Simulation summary

| Crystal | Symmetry | Case | Method | Remark | Result |
|---|---|---|---|---|---|
| atomic N on the Si-terminated C54-TiSi2(111) surface | - | axes a < b < c, 1.5 N atoms/nm², most stable site | r2SCAN+rVV10 on rescaled rev-vdW-DF2 geometries | the same calculation in rev-vdW-DF2 missed its lab check on pure metals; the clean surface is partly reconstructed | adsorption energy (N taken from gaseous NH3 minus 3/2 H2, negative if exothermic) -0.34 eV |
| BaPdAs | P-6m2 | r2SCAN structure | HSE06 + Boltzmann transport with a constant relaxation time | the same calculation in r2SCAN missed its lab check on Hall coefficients for a constant mean free path; without dispersion, so weakly bound layers or chains may lie too far apart; so anisotropic that a polycrystal's value can lie far from the mean | ordinary weak-field Hall coefficient at 295 K (negative if electron-like) (field along a) 3.68 ×10⁻¹⁰ m³/C; ordinary weak-field Hall coefficient at 295 K (negative if electron-like) (field along c) 4.94 ×10⁻¹⁰ m³/C; ordinary weak-field Hall coefficient at 295 K (negative if electron-like) (averaged over directions) 4.10 ×10⁻¹⁰ m³/C |
| a-HfO2 with a surface OH coverage of 6.7 per nm² | - | reaction O-H* + Hf(NMe2)4 → O-Hf(NMe2)3* + HNMe2 (Hf(NMe2)4 = tetrakis(dimethylamido)hafnium) at a full inhibitor layer of aniline (bound by aniline + OH* → C6H6N* + H2O; 4.2 per nm²), 1.19 nm² cell, gas at 10 Pa | transition-state theory on r2SCAN+rVV10 | not checked against measurements; a surface atom is drawn up, over an unknown barrier; an unconfirmed saddle; one patch of a glass that a learned potential made; with estimated vibrations | log10 of the net rate per site in s⁻¹, ignoring competing reactions (150 °C) -26.1; log10 of the net rate per site in s⁻¹, ignoring competing reactions (250 °C) -22.2; log10 of the net rate per site in s⁻¹, ignoring competing reactions (350 °C) -19.4 |
| Si(111) with a full top-site Cl termination (one Cl per top Si atom) after adsorbing 5.2 Cl per nm² | - | removal of one surface atom as SiCl4(g), 1.15 nm² cell | HSE06//r2SCAN+rVV10 | not checked against measurements; a rebuilt layer, which a real surface needn't reach; an upper bound | removal energy (at the easiest site found, with any ligands taken from the surface) 2.14 eV |
| aluminum | Fm-3m | under a constant hydrostatic pressure of 4 GPa, in tension along [100], other stresses relaxed, stress and strain counted from the hydrostatic state | r2SCAN | past the first instability in r2SCAN | distance between the Al-Al neighbours that the load stretches most (at 20% tensile strain) 3.028 Å; distance between the Al-Al neighbours that the load stretches most (at 22.5% tensile strain) 3.064 Å; distance between the Al-Al neighbours that the load stretches most (at 25% tensile strain) 3.101 Å; distance between the Al-Al neighbours that the load stretches most (at 27.5% tensile strain) 3.138 Å; distance between the Al-Al neighbours that the load stretches most (at 30% tensile strain) 3.175 Å; distance between the Al-Al neighbours that the load stretches most (at 32.5% tensile strain) 3.213 Å |
| glassy In2O3 | - | reaction In-O + H2O → In-OH + H-O of one molecule with one In-O bond, lowest found in a search over such bonds | PBE0-D3(BJ) on r2SCAN+rVV10 geometries | barely checked against measurements; a learned potential made the glass; probably about 0.2 eV too low, to judge by coupled cluster on molecules; the search is unsure in glasses with a metal; the molecule may have easier ways to react; the attacked bond doesn't fully break | transition-state energy (relative to the free gas and the empty glass) 0.13 eV |
| gaseous Hf(NMe2)2(NEtMe)⁺ | - | cation of: bis(dimethylamido)(ethylmethylamido)hafnium | ωB97M-V//ωB97X-D3(BJ) | - | ground-state spin multiplicity 1 |
| amorphous phase of In-Ga-Zn-O with 2:2:1 cation stoichiometry | - | O atom (neighbours Ga at 1.81 Å (which has 4 O), Zn at 1.91 Å (4 O), In at 2.11 Å (6 O)), defect-free, quenched sample 3, 1 eV broadening, energy scale calibrated to ZnO's measured peak | LAK with a full core hole on r2SCAN geometries | such values missed their lab check; a learned potential made the glass | onset of the O K-edge absorption (where the cross-section reaches 0.25 Mb) 532.12 eV; centroid of the O K-edge absorption (over 528 to 548 eV) 538.71 eV; peak energy of the O K-edge absorption (1st of 3 peaks) 533.7 eV; peak energy of the O K-edge absorption (2nd of 3 peaks) 538.3 eV; peak energy of the O K-edge absorption (3rd of 3 peaks) 541.1 eV |
| BaPtIn2 | Cmcm | r2SCAN structure, axes a < c < b | r2SCAN with spin–orbit coupling + Boltzmann transport with a constant relaxation time | the same calculation in r2SCAN missed its lab check on Hall coefficients for a constant mean free path; the mean Hall coefficient's sign depends on the scattering that is assumed | ordinary weak-field Hall coefficient at 295 K (negative if electron-like) (field along a) -2.27 ×10⁻¹⁰ m³/C; ordinary weak-field Hall coefficient at 295 K (negative if electron-like) (field along b) 6.18 ×10⁻¹⁰ m³/C; ordinary weak-field Hall coefficient at 295 K (negative if electron-like) (field along c) 1.75 ×10⁻¹⁰ m³/C; ordinary weak-field Hall coefficient at 295 K (negative if electron-like) (averaged over directions) 1.89 ×10⁻¹⁰ m³/C |
| zinc-blende Ge0.5Si0.5 | - | aluminum replacing silicon, in the growth that favours it most, with chemical potentials relative to the elements of 0 eV for Al and 0 eV for Si | r2SCAN with HSE06 band edges + a hydrogenic model with r2SCAN's band mass | not checked against measurements | formation energy with Fermi level at valence band top (charge 0) 0.67 eV |
| a shorted capacitor of wurtzite AlN (0001) between Ta-ended TaC(111) electrodes | - | 8 cation planes thick, rock-salt TaC strained to fit the film, abrupt single-domain model | self-consistent HSE06 on r2SCAN+rVV10 geometries | the same calculation in HSE06 missed its lab check; a hybrid is unreliable in the metal | electron barrier (interface that the polarization points away from) 3.05 eV; electron barrier (interface that the polarization points toward) 1.88 eV; hole barrier (interface that the polarization points away from) 2.60 eV; hole barrier (interface that the polarization points toward) 3.77 eV |
| (benzene)(1,3-cyclohexadiene)ruthenium adsorbed on dried amorphous SiO2, with strained, exposed Si and 1.4 free OH per nm² | - | coverage 0.69 per nm², intact | r2SCAN+rVV10 | one small patch, and a learned potential made the glass; the surface is metastable, as it has a lower form | net Bader charge on the adsorbate 0.15 e; vacuum level shift on adsorption -2.04 eV |
| wurtzite zinc(II) oxide | P63mc | vanadium replacing zinc, charge +2, spin 1/2, about Cs symmetry, nucleus: O with 1 V at 1.82 Å and 3 Zn at 2.10 Å, 1.82 Å from the atom with the most spin | HSE06 | - | isotropic ¹⁷O hyperfine coupling a 2.40 MHz; axial ¹⁷O hyperfine coupling b (A∥ = a + 2b) -6.84 MHz; quadrupole coupling eQVzz/h of ¹⁷O 1.40 MHz; field-gradient asymmetry η 0.36; net spin on the atom (in its Voronoi cell) 0.016 electrons; net p spin on the atom (in its PAW sphere) 0.003 electrons |
| gaseous Ru(OH)4⁻ | - | quartet, anion of: tetrahydroxoruthenium | PBE0-D3(BJ)//ωB97X-D3(BJ) | the doublet is spin-contaminated, so the true gap may differ much | electronic energy of the doublet relative to the quartet 0.58 eV |
| non-crystalline InGaZnO4 | - | In atom (bonded to 5 O and 1 H; to 6 O without the defect; 2.18 Å from the defect) at an O vacancy holding one H (charge +1; as H on metal; the missing O was bonded to 2 In and 1 Ga; nearest metals Ga at 1.8 Å, In at 2.2 Å, In at 3.0 Å, Ga at 3.7 Å and Ga at 3.7 Å) | LAK on r2SCAN geometries | such values missed their lab check, which had only other elements; a learned potential made the glass | quadrupole coupling C_Q of ¹¹⁵In -315 MHz |
| hcp Ru(11-20) surface covered by a thin TaN layer quenched from the melt | - | layer of 45 atoms per nm², mean of 2 samples, 80 Å² surface cell | LAK + Boltzmann transport | the same calculation in r2SCAN missed its lab check; a learned potential made the layer | diffuseness 1 - p of electron scattering (share of drift momentum lost, 0 if specular) 0.717; added resistivity times thickness per surface of a thick film (averaged over current directions) 5.50 μΩ cm nm; added resistivity times thickness per surface of a thick film (current along [0001]) 3.07 μΩ cm nm; added resistivity times thickness per surface of a thick film (current along [1-100]) 7.94 μΩ cm nm |